Calculated properties

monoclinic Bi₄Sb₄Te₅Se₇ (P2/m) | MACE-MPA-0 (machine-learned potential) (remark: doubtful: it includes the strain energy of another functional's geometry) | mixing energy relative to BiSbTe₃ and BiSbSe₃ in the C2/m structure: -2.066 meV atom⁻¹
monoclinic Bi₄Sb₄Te₁₁Se (Pm) | MACE-MPA-0 (machine-learned potential) (remark: doubtful: it includes the strain energy of another functional's geometry) | mixing energy relative to BiSbTe₃ and BiSbSe₃ in the C2/m structure: 6.575 meV atom⁻¹
Bi4Sb4TeSe11 (Pm) | MACE-MPA-0 (machine-learned potential) (remark: doubtful: it includes the strain energy of another functional's geometry) | mixing energy relative to BiSbTe₃ and BiSbSe₃ in the C2/m structure: -2.879 meV atom⁻¹